DFT results

According to r2SCAN on HSE06 geometries, a defect pair of a fluorine interstitial and scandium on the silicon site in 4H-carborundum (P63mc) (4H polytype, charge +1, spin 1/2, on the quasi-cubic site of Si, about Cs symmetry, nucleus: C with 3 Si at 1.82 to 1.85 Å and 1 Sc at 2.06 Å, 3.69 Å from the atom with the most spin, mean of 2 alike) (remark: in a test radical the isotropic part was over 25% off the all-electron value) has an isotropic ¹³C hyperfine coupling a of 4.07 MHz and an axial ¹³C hyperfine coupling b (A∥ = a + 2b) of 3.86 MHz. According to r2SCAN + T-matrix and Boltzmann transport, P on O's site in rutile SnO2 (P42/mnm) (charge +3, P relaxed off the site, like an interstitial beside a vacancy, no free-carrier scattering, 1e20 defects/cm³) (remark: this method missed its lab check on dopants that give free carriers; the defect's scattering is probably a little low) has a mean phonon-defect scattering rate from the force-constant change alone (1.5 THz) of 24 ns⁻¹, a mean phonon-defect scattering rate from the force-constant change alone (2 THz) of 160 ns⁻¹, a mean phonon-defect scattering rate from the force-constant change alone (3 THz) of 190 ns⁻¹, a mean phonon-defect scattering rate from the force-constant change alone (4 THz) of 170 ns⁻¹, a mean phonon-defect scattering rate from the force-constant change alone (6 THz) of 180 ns⁻¹ and a mean phonon-defect scattering rate from the force-constant change alone (8 THz) of 180 ns⁻¹.